Simulation summary

Formula & Symmetry & Case & Method & Result \\
\hline
stillwellite-type BaBAsO5 & - & - & DFT-r2SCAN & net magnetic moment 0.0 μB per atom \\
Ti4ZnGa5 intermetallic & P4/m & - & DFT-r2SCAN & shear modulus 79 GPa; Young's modulus 194 GPa \\
Hf2NbFe8Al intermetallic & R3m & - & DFT-r2SCAN & bulk modulus 150 GPa \\
sodium barium antimonide (Na4BaSb2) & R-3m & - & DFT-HSE06 & calculated band gap 1.4 eV \\
Na3Sn intermetallic & I4/mmm & - & DFT-r2SCAN & formation energy -0.2 eV per atom \\
Ag2Zn(CO3)2 & R-3 & - & DFT-HSE06 & calculated band gap 3.2 eV \\
tantalum beryllium silicide (Ta2BeSi) & P21/m & (11-2) face & DFT-r2SCAN & surface energy 2.7 J/m² \\
Sr3SbBr3 & Pm-3m & - & DFT-r2SCAN & net magnetic moment 0.0 μB per atom \\
NiAs-type FeSb & P63/mmc & - & PBEsol+DMFT at 600 K with a fixed double counting, paramagnetic & paramagnet's gap by DMFT 0.0 eV; mass enhancement by DMFT 2.68; electronic heat capacity coefficient γ by DMFT, per formula unit 19.1 mJ/(mol K²); largest instantaneous local moment along one axis by DMFT 2.09 μB; paramagnet's largest lasting local moment along one axis by DMFT 1.28 μB \\
Zn5TeSe4 & I-4m2 & - & DFT-HSE06 & calculated band gap 2.1 eV \\
copper tantalum fluoride (CuTaF6) & R-3 & (2-1-16) face & r²SCAN+rVV10 & surface energy 0.3 J/m² \\
aluminium sulphide (Al2S3) & Imm2 & - & r²SCAN+rVV10 & net magnetic moment 0.0 μB per atom \\